Calculated properties

HgS2Se2Zn3 (space group C2) / r2SCAN (remark: doubtful: it includes the strain energy of another functional's geometry) / Hg2SSe–Zn2SSe mixing energy (I-42d endmembers as reference): 9.887 meV per atom